At the BEEF-vdW on rescaled rev-vdW-DF2 geometries level, near-surface diffusion of atomic N into the Ru(10-11) slab (most weakly bound N adatom at a coverage of 10.6 atoms/nm² (7 per cell), the rest remaining adsorbed, from its most stable surface site to its most stable subsurface site within 2.15 Å of the surface) (remark: not checked against measurements; metastable, as a structure with two adatoms bonded lies lower; the highest saddle may be that of a move along the surface) shows an overall barrier (without zero-point energy) of 1.40 eV.